DFT results

tetragonal scheelite BiVO4(001) surface (space group I4_1/a), film 5.8 angstroms in thickness by optB86b-vdW → ionization potential (IP) 7.4 eV
Al1 Ga1 S3 (space group Cm) by DFT-PBEsol → min. optical phonon freq. at Γ (imag. as negative) 73.15 cm⁻¹
SnSi2GeO8 (space group C2) by DFT (LDA) → orientationally averaged effective hole mass (harmonic average) 3.330 m₀
As2 Ga1 In2 Sb1(11-20) surface (space group P3m1), film 8.8 angstroms in thickness by HSEsol → calculated E_g (direct) 1.347 eV
Al2 Ni1 Ru1 (space group P4/mmm) by DFT-PBEsol (remark: without LO-TO splitting) → highest phonon wavenumber at q = 0 (without LO–TO splitting) 386 cm⁻¹
Bi3 Sb1 Y4 (space group Pm-3m), neutral antimony vacancy, 32-atom supercell, referenced to the pure elements by DFT-PBE → defect formation enthalpy ΔH_f 3.2 eV
Heusler MnRh2Ge(110) surface (space group Fm-3m), film 8.5 angstroms in thickness by DFT (r2SCAN) → work function φ 4.7 eV
Al5 Cu3 Ru2(110) surface (space group C2/m), film 4.0 angstroms in thickness by BLYP → density of states within about 0.2 eV of the Fermi energy 0.561 states/eV per atom
As1 Ga1(110) surface, film 4.0 angstroms in thickness by SCAN (remark: doubtful: it includes the strain energy of another functional's geometry) → specific surface energy 0.6 J/m^2; vs observed: surface energy = 0.73 J/m² (single crystal, (110) face, indentation bend fracture)
Al5 As5 Ga2 Sb2 (space group Cm), substitutional beryllium on the aluminum site (site 1 of 5), 1 of 15 replaced by DFT (r2SCAN) (remark: doubtful) → ΔE_sub 0.9 eV
SnZnTe2 (space group R3m), sheet, 2 layers by DFT (LDA) (remark: doubtful) → electron affinity χ 4.1 eV
WSiO4 (space group I41md), (110) surface, 8.7 Å film by DFT-PBEsol → specific surface energy 0.6 J/m^2
C1 Nb3 P2 (space group R32), neutral phosphorus vacancy, 24-atom host supercell by DFT-PBE (remark: doubtful) → density of states within about 0.4 eV of the Fermi energy 0.577 states/eV per atom
Hf1 O4 Sn1 (space group F-43m), neutral oxygen vacancy, 24-atom supercell, referenced to the pure elements by DFT-PBE → defect formation enthalpy ΔH_f 3.6 eV
ordered Si0.5Ge0.375Sn0.125 (space group R3m), neutral antisite silicon on the germanium sublattice (site 2 of 3), 32-atom supercell, referenced to the pure elements by SevenNet-l3i5 (machine-learned potential) → defect formation enthalpy ΔH_f 0.0 eV
Be1 Cd1 Se1 Te1 (space group P3m1) by r2SCAN+rVV10 → V/N 25 Å³/atom